First-principles data

amorphous InGaZnO4 of low density (4.75 g/cm³), O atom (bonded to 1 In and 2 Ga; 2.28 Å from the defect) at an O vacancy holding one H (charge +1; as H on metal; the missing O was bonded to 2 In and 1 Ga; nearest metals Ga at 1.8 Å, In at 2.3 Å, In at 2.4 Å, Ga at 3.3 Å and Zn at 3.4 Å)
functional: HSE06 on r2SCAN geometries
remark: such values missed their lab check; a learned potential made the glass
C_Q (e²qQ/h) of ¹⁷O: 6.72 MHz